Simulation summary

| Compound | Case | Theory | Result |
|---|---|---|---|
| gaseous SiI | name: iodosilylidyne radical | ωB97X-D3(BJ) | Si–I distance 2.418 angstrom |
| protonolysis reaction SiH₂Cl₂(g) + HI(g) → SiHCl₂I(g) + H₂(g) | - | ωB97X-D3(BJ) | d(Si–I) of the new bond in the first product 2.40 angstrom; Si–I Mayer bond order in the first product (new bond) 1.21; partial atomic charge (Hirshfeld) on Si in product 1 0.30 e; length of the new H-H bond in the second product 0.76 angstrom; second-product Mayer bond order for the new H-H bond 1.00 |
| reactant complex (RC) of HfI₄(g) + cyclo[NHSiH₂NHSiH₂](g) → Hf(NHSiH₂NHSiH₂I)I₃(g) | singlet; second reactant: a molecular model of a silazane ring of two Si; surface modeled: silicon nitride | ωB97X-D3(BJ) | r(Si–I) for the bond made in the reaction 3.69 angstrom; Mayer bond order of the Si–I bond formed in the reaction 0.04 |
| product complex for HfI₄ + SiCl(OSiH₃)₃ → HfClI₃ + SiI(OSiH₃)₃ in the gas phase | singlet; second reactant: a molecular model of a chloride; surface modeled: silica | ωB97X-D3(BJ) | r(Si–I) for the bond made in the reaction 2.42 angstrom; Mayer bond order of the Si–I bond formed in the reaction 1.03 |
| gaseous SiI(OMe)2⁺ | singlet, cation of: iododimethoxosilicon | ωB97X-D3(BJ) | Si–I distance 2.309 angstrom; distance from the silicon centre to a ligand oxygen atom 1.567 angstrom; minimum bond angle θ(I–Si–O) 119 °; maximum bond angle θ(I-Si-O) 123 °; O–Si–O angle 118 ° |
| the transition state of the gas-phase ligand exchange MoI4 + SiH2Cl2 → MoClI3 + SiH2ClI | triplet path | ωB97X-D3(BJ) | d(Si–I) of the forming bond 2.71 angstrom; Mayer bond order of the forming Si-I bond 0.64 |